Formula	Space group	Case	expt.	Functional	Remark	E_surf [J/m^2]
ZrNbAlC	P-3m1	(11-20) surface, 8.0 Å film	-	r2SCAN+rVV10+SOC	-	2.53
MgCdO2	Pmmn, #59	(001) surface plane, 12.8 Å film	-	HSE06 hybrid DFT	-	1.22
ZrTiO4 (zirconium titanate)	P-421m, #113	(100) surface plane, 11.8 Å film	-	DFT (PBEsol)	-	0.96
Sc6Te2Se	C2/m, #12	(010) surface plane, 7.6 Å film	-	PET-MAD-S 1.6 (machine-learned potential)	-	1.15
GaAlNSb	Cc, #9	(010) surface plane, 7.5 Å film	-	r2SCAN meta-GGA	-	0.64
ScPt5Zn4	P4/mmm, #123	(110) surface plane, 4.1 Å film	-	HSE06 hybrid DFT	doubtful: it includes the strain energy of another functional's geometry	1.54
UCuPO	P4/nmm, #129	(100) surface plane, 7.4 Å film	-	LDA+U	doubtful: it includes the strain energy of another functional's geometry	1.65
Cu3In2	P-3m1, #164	(0001) surface plane, 21.5 Å film	-	HSE06 hybrid DFT	doubtful: it includes the strain energy of another functional's geometry	1.11
Fe2Pt2Ni5	C2/m, #12	(100) surface plane, 12.0 Å film	-	r2SCAN+rVV10	doubtful: it includes the strain energy of another functional's geometry	2.12
BaAu2SnS4	I222	(010) surface, 11.5 Å film	-	DFT (PBEsol)	-	0.15
Bi2SeO6	Ccce, #68	(110) surface plane, 5.3 Å film	-	r2SCAN meta-GGA	-	0.24
TiNb2Ge6	C222, #21	(001) surface plane, 13.5 Å film	-	DFT (PBEsol)	-	2.08
PdAu3	P63/mmc, #194	(0001) surface plane, 9.4 Å film	-	AM05	doubtful: it includes the strain energy of another functional's geometry	1.33
MnFe2Ni	P3m1	(11-20) surface, 7.3 Å film	-	MS0	doubtful: it includes the strain energy of another functional's geometry	1.72
YScPd4Sn2	R-3m, #166	(11-20) surface plane, 4.6 Å film	-	r2SCAN+SOC	doubtful: it includes the strain energy of another functional's geometry	1.11
WAl	P4/nmm	(101) surface, 11.3 Å film	-	r2SCAN meta-GGA	-	2.96
MgCd4S5	R3m, #160	(11-20) surface plane, 4.1 Å film	-	MACE-MPA-0 (machine-learned potential)	-	0.29
PdAl	P213	(110) surface, 6.9 Å film	-	r2SCAN meta-GGA	-	1.82
PtCu3	P63/mmc, #194	(0001) surface plane, 6.3 Å film	-	DFT (PBEsol)	-	1.70
Al2O3 (alumina)	P63/mmc, #194	(10-10) surface plane, 5.2 Å film	Al2O3 (phase not stated): mean surface energy = 0.905 J/m² (face)	MACE-MPA-0 (machine-learned potential)	-	1.15
BaSnNb2O8	C2/m, #12	(100) surface plane, 9.0 Å film	-	MACE-MPA-0 (machine-learned potential)	-	1.32
Hg4ZnSe2Te3	Imm2	(100) surface, 8.9 Å film	-	vdW-DF3-opt1	doubtful: it includes the strain energy of another functional's geometry	0.26
RbMo3Se3	P63/m, #176	(0001) surface plane, 8.9 Å film	-	SevenNet-l3i5 (machine-learned potential)	-	0.66
FeCo3Pd3	Imm2, #44	(010) surface plane, 3.5 Å film	-	r2SCAN meta-GGA	-	1.99
SrGeF6 (strontium hexafluorogermanate)	R-3m, #166	(11-20) surface plane, 7.1 Å film	-	optB88-vdW	-	0.43
Po	R-3m	(10-10) surface, 8.2 Å film	-	N12-SX	doubtful: it includes the strain energy of another functional's geometry	0.10
Sc3NiAl3Si2	P-62m, #189	(10-10) surface plane, 22.7 Å film	-	HSE06 hybrid DFT	doubtful: it includes the strain energy of another functional's geometry	1.40
Hf4RhPd	Cmmm, #65	(100) surface plane, 9.2 Å film	-	r2SCAN+SOC	doubtful: it includes the strain energy of another functional's geometry	1.95
Rb2PdO2	Cmc21, #36	(010) surface plane, 22.3 Å film	-	MS1	doubtful: it includes the strain energy of another functional's geometry	0.58
CuInSn	P42/mmc, #131	(101) surface plane, 10.9 Å film	-	vdW-DF-cx	doubtful: it includes the strain energy of another functional's geometry	0.81
CrNi2	I4/mmm, #139	(001) surface plane, 21.3 Å film	-	MACE-MPA-0 (machine-learned potential)	-	2.59
Mn6Ge2P	P-62m	(10-10) surface, 10.9 Å film	-	r2SCAN+rVV10	doubtful: it includes the strain energy of another functional's geometry	1.96